Simulation summary

When a Si dopant on a C site in Hf2ZnC in P63/mmc, no. 194 (1 in 8) is calculated with vdW-DF-cx (remark: doubtful: it includes the strain energy of another functional's geometry), the substitution energy E_sub is 3.2 eV.

When a NiBiTe(110) slab in Pmn21, no. 31 (12.7 Å film) is calculated with MACE-MPA-0 (machine-learned potential), the E_surf is 0.4 J/m^2.

When a slab cut parallel to the (10-10) plane of Ti4Ir3 (about 13 Å thick) is calculated with PBEsol, the vacuum work function is 3.9 eV.

When NaLiRu2O6 in C2, no. 5 is calculated with TPSS (remark: doubtful: it includes the strain energy of another functional's geometry), the E_form is -1.2 eV/atom.

When a neutral Ge-on-Co antisite (next to 11 Co and 1 Ge) in Co8Ge in I4/mmm (27-atom cell, Co-rich) is calculated with PBEsol, the formation enthalpy is 0.3 eV.

When a La6In2N(111) slab in Fm-3m, no. 225 (5.8 Å film) is calculated with HSE06, the vacuum work function is 2.9 eV.

We ran HISS on NaH2S2O4 in C2, no. 5 and found that its calculated largest gap near E_F is 5.935 eV and its calculated ε(lowest unoccupied) − ε(highest occupied) is 5.935 eV.

We ran SevenNet-l3i5 (machine-learned potential) on FeZn2 in Cmcm, no. 63 and found that its E_form is 0.0 eV/atom.

When PdPt3Se8 in R-3, no. 148 is calculated with LDA (remark: doubtful: it includes the strain energy of another functional's geometry), the mixing energy relative to PdSe2 and PtSe2 in the Pbca structure is -2.879 meV/atom.

When a Bi dopant on a Sb site (3-fold site) in BaSb3 in C2/m, no. 12 (1 in 24) is calculated with PBEsol, the mean density of states in a window of roughly ±0.4 eV centred on E_F is 0.256 states/eV per atom.

When a Zn dopant on an Ag site in La5AgSn2 in I4/mmm, no. 139 (1 in 4) is calculated with OFR2 (remark: doubtful: it includes the strain energy of another functional's geometry), the substitution energy E_sub is -0.1 eV.

We ran PBEsol on a neutral Mg vacancy defect in Mg2HfO4 in Fd-3m, no. 227 (28-atom cell, from the pure elements) and found that its formation enthalpy is 9.3 eV.

We ran r²SCAN+rVV10 on RuFeP4 in P2/m, no. 10 (remark: doubtful) and found that its m_h* (harmonic average over directions) is 0.615 m0.

We ran r2SCAN on a Fe2Co3Ni2(100) slab in C2/m, no. 12 (11.5 Å film) and found that its average nearest-neighbor distance is 2.399 Å, its slab thickness between the outermost nuclei is 10.56 Å and its shortest interatomic distance d_min is 2.359 Å.

We ran HSE06 on an Al2BP3(100) slab in Imm2, no. 44 (9.0 Å film) and found that its calculated band gap is 1.5 eV.

We ran r2SCAN on a Sc dopant on a Mg site (4-fold site) in Mg2SiO4 in Cmc21, no. 36 (1 in 12) (remark: doubtful) and found that its substitution energy E_sub is 0.9 eV.

When Rb2LiTiCl6 in P-3m1 is calculated with r2SCAN, the m_h* (harmonic average over directions) is 3.482 m0 and the largest on-site spin moment is 0.860 Bohr magnetons.

We ran HSE06 on an O dopant on a P site (site 3 of 6) in Ga3AlP3As in Pmm2, no. 25 (1 in 12) and found that its calculated largest gap near E_F is 0.597 eV and its calculated ε(lowest unoccupied) − ε(highest occupied) is 0.000 eV.

When a TiAgZnIn(110) slab in P4mm, no. 99 (6.3 Å film) is calculated with PBEsol, the vacuum work function is 4.3 eV.

We ran HSE06 on an orthorhombic perovskite YGaO3(100) slab (5.5 Å film) and found that its IP is 6.7 eV.

We ran r2SCAN on a GdNbO4(010) slab in C2/c, no. 15 (5.5 Å film) and found that its largest on-site spin moment is 6.904 Bohr magnetons.

We ran PBEsol on K4AgAuBr10 in P4mm, no. 99 and found that its mixing energy relative to K2AgBr5 and K2AuBr5 in the I4mm structure is -0.636 meV/atom.

We ran MS1 on a neutral Y vacancy defect (next to 3 In, 3 Sn and 2 Y) in Y10In3Sn3 in P-62m, no. 189 (32-atom cell, from the pure elements) (remark: doubtful: it includes the strain energy of another functional's geometry) and found that its formation enthalpy is 2.9 eV.

When a Li dopant on a Cu site (next to 3 Cu and 3 Si) in Ca2Cu4SiGe in P-3m1, no. 164 (1 in 16) is calculated with PBEsol, the mean density of states in a window of roughly ±0.4 eV centred on E_F is 0.384 states/eV per atom.

When a neutral Be vacancy defect (site 1 of 2) in Be2H3BO5 in P1, no. 1 (33-atom cell) is calculated with PBEsol+SOC, the net magnetic moment of the simulation cell (spin only) is 2 Bohr magnetons, the largest on-site spin moment is 0.409 Bohr magnetons and the max. abs. orbital moment on a single atom is 0.002 Bohr magnetons.

We ran r2SCAN on V substituting for Cr (site 1 of 3) in TlCr5Se8 in P-1 (1 in 10) and found that its substitution energy E_sub is -0.2 eV.

When a Cd3Zn2Te5(010) slab in Cm, no. 8 (6.7 Å film) is calculated with BEEF-vdW, the IP is 5.5 eV.

When a Ta3Pd(100) slab in Cmmm, no. 65 (8.6 Å film) is calculated with HSE06, the vacuum work function is 4.0 eV.

We ran HISS on a slab cut parallel to the (110) plane of Ni4Zn (about 12 Å thick ({210} on the underlying cubic axes), with Cu for the outermost Ni) and found that its mean density of states in a window of roughly ±0.2 eV centred on E_F is 0.207 states/eV per atom, its spin polarization near the Fermi level is 0.37 % and its largest on-site spin moment is 0.971 Bohr magnetons.

When Ca substituting for Cd in cinnabar-type CdTe in P3121 (16.7% Ca) is calculated with WC, the calculated largest gap near E_F is 0.292 eV and the calculated ε(lowest unoccupied) − ε(highest occupied) is 0.292 eV. As measured, undoped CdTe (phase not stated) has a band gap of 1.5 eV (rounded value).

When TaNiSi in R-3m, no. 166 is calculated with HSEsol, the calculated band gap is 0.0 eV.

When a neutral F vacancy defect in CsAgPbF6 in P312, no. 149 (27-atom cell) is calculated with r2SCAN (remark: doubtful), the calculated largest gap near E_F is 2.304 eV.